First-principles data

compound, system, functional, remark, Cl-Hf distance at the transition state (a bond that the reaction forms) [Å], S-F distance at the transition state (a bond that the reaction forms) [Å], S-Cl distance at the transition state (a bond that the reaction breaks) [Å], F-Hf distance at the transition state (a bond that the reaction breaks) [Å], lower bound on the transition state's imaginary frequency [cm-1]
amorphous HfO2 with 6.7×10¹⁴ F atoms/cm², "ligand transfer F* + SOCl2 → Cl* + SOFCl, which hands Cl to a top Hf atom (originally bonded to 5 F and 1 O), 1.19 nm² supercell", r2SCAN+rVV10, "one patch of a glass that a learned potential made; the surface is metastable, as it has a lower form", 2.68, 2.50, 2.50, 1.96, 133